DFT results

At the GW (G₀W₀@PBE) level, F$_{3}$Lu (P$\bar{3}$m1) (remark: doubtful) shows a calculated bandgap energy of 7.30 eV.

According to PW91, Cr$_{3}$Si$_{4}$V (R3) has a calculated bandgap energy of 0.00 eV.

At the GLLB-SC level, an ultrathin sheet of SeSn (using the GeSe cell parameters) shows a calculated bandgap energy of 1.65 eV.

According to DFT-PBEsol, CdMg5Sb4 (P-42m) has a calculated bandgap energy of 0.00 eV.

According to HSE06@PBE, pyrite-type PtP2 (Pa-3) (+3% biaxial strain in the (001) plane) (remark: doubtful: the step to a band edge, which was taken from another method's bands, may not hold here) has a calculated bandgap energy of 1.39 eV.

According to rSCAN, ZrAs2 (Pnma) has a calculated bandgap energy of 0.00 eV.

At the DFT (LDA) level, Al$_{5}$CoMoTi (P4/mmm) (+1% strain applied along the [100] axis) shows a calculated bandgap energy of 0.00 eV.

At the PW91 level, Fe$_{5}$Y (P6/mmm) (-3% biaxial strain in (0001), no Poisson relaxation) shows a calculated bandgap energy of 0.00 eV.